## IrSSi (P2_1/c)
DFT-r2SCAN results
temperature coefficient of the valence band edge at room temperature (fixed lattice): 0.15 meV/K
VBM ZPR (fixed lattice): 40 meV
VBM renormalization at room temperature without thermal expansion: 65 meV

## delafossite CuO2Sc (R-3m)
DFT-r2SCAN results
temperature coefficient of the valence band edge at room temperature (fixed lattice): 0.05 meV/K
VBM ZPR (fixed lattice): 118 meV
VBM renormalization at room temperature without thermal expansion: 122 meV

## ordered Mg0.25Cd0.75Te (P-43m)
DFT-r2SCAN results
temperature coefficient of the valence band edge at room temperature (fixed lattice): 0.22 meV/K
VBM ZPR (fixed lattice): 29 meV
VBM renormalization at room temperature without thermal expansion: 80 meV